Calculated properties

| compound | space group | system | functional | remark | result |
|---|---|---|---|---|---|
| LaIn2BiTe4 | P2/m | +3.6% biaxial strain in the (001) plane, other dimensions held | GGA-PBEsol | without LO-TO splitting | top optical phonon 124 cm-1 |
| Al7N2P4As | R3m | - | HSE06 hybrid DFT | - | energy of formation -0.62 eV/atom |
| Pd2AuZn3 | P4/mmm | at 10 GPa | PET-MAD-S 1.6 (machine-learned potential) | without LO-TO splitting | top optical phonon 228 cm-1 |
| Co3MgC | Pm-3m | on the lattice of Co3ZnC | HSEsol | - | theoretical band gap 0.00 eV |
| Rb2Sc2F4Br3Cl | I4mm | -3% biaxial strain in the (001) plane | DFT-LDA | - | energy relative to the unstrained cell 21.04 meV/atom; mean in-plane stress, positive in tension -5.141 GPa |
| ordered Ca2AsBr0.5I0.5 | R-3m | on the lattice of Sr4As2BrI | r2SCAN meta-GGA | - | mean distance to the nearest neighbour 3.150 Å; mean distance from the Ca site to its first shell of neighbours 3.168 Å |
| NaGaAsH | P3m1 | - | GGA-PBEsol | - | energy of formation -0.32 eV/atom |
| ordered Zr0.5Ti0.5SeTe | P3m1 | +1% uniaxial strain along [11-20] | r²SCAN+D3(BJ) | without LO-TO splitting | top optical phonon 280 cm-1 |
| Ag2In2Sb | P-3m1 | - | GGA-PBEsol | - | volume 23.5 Å³/atom |
| WMoC2 | Pmm2 | - | GGA-PBEsol | - | density of states within about 0.2 eV of the Fermi level 0.187 states/eV per atom; mean Fermi velocity 5.109 10⁵ m/s |
| Be4MgSe4Te | Imm2 | - | r2SCAN meta-GGA | - | lowest optical phonon at the zone centre (negative if imaginary) 54.85 cm⁻¹ |
| ScAgGa | P-6m2 | -0.75% uniaxial strain along [1-100] | GGA-PBEsol | - | volume 17.8 Å³/atom |